1. Ca3PbS4 (P4/mmm): mBJ mean electron mass 0.25 electron masses